Simulation summary

Formula & Symmetry & System & Method & Remark & Result \\
\hline
C-type Y₂O₃ & - & Al-Al pair (Al_Y–Al_Y) & r2SCAN meta-GGA & - & association energy for Al_Y⁰ + Al_Y⁺ ⇌ (Al_Y–Al_Y)⁺ (positive means attraction) 0.73 eV; association energy for Al_Y⁰ + Al_Y⁰ ⇌ (Al_Y–Al_Y)⁰ (positive means attraction) 0.42 eV; association energy for Al_Y⁻ + Al_Y⁰ ⇌ (Al_Y–Al_Y)⁻ (positive means attraction) 0.49 eV \\
wurtzite GaN & P6₃mc, #186 & Mg-vacancy pair (Mg_Ga–V_Ga) & HSE06 hybrid DFT & Mg_Ga–v_Ga can rearrange into a lower defect & association energy for Mg_Ga⁻ + V_Ga⁰ ⇌ (Mg_Ga–V_Ga)⁻ (positive means attraction) 0.04 eV; association energy for Mg_Ga⁻ + V_Ga⁻ ⇌ (Mg_Ga–V_Ga)²⁻ (positive means attraction) -0.21 eV; association energy for Mg_Ga⁻ + V_Ga²⁻ ⇌ (Mg_Ga–V_Ga)³⁻ (positive means attraction) -0.57 eV \\